Calculated properties

1. ZrNBr (zirconium nitride bromide) (space group R-3m, No. 166), (0001) facet: r²SCAN+rVV10 ionisation energy I at the semilocal level 6.42 eV, EA (semi-local DFT) 4.68 eV
2. Cd2GeO4 (cadmium orthogermanate) (space group Pna21, No. 33), (010) facet: DFT (r2SCAN) ionisation energy I at the semilocal level 7.74 eV, EA (semi-local DFT) 6.31 eV
3. Be2ThSe4 (021) (space group C222, No. 21): r²SCAN+rVV10 ionisation energy I at the semilocal level 5.84 eV, EA (semi-local DFT) 4.64 eV
4. HgCd2F6 (space group Immm), (101) surface: r²SCAN+rVV10 ionisation energy I at the semilocal level 8.21 eV, EA (semi-local DFT) 5.63 eV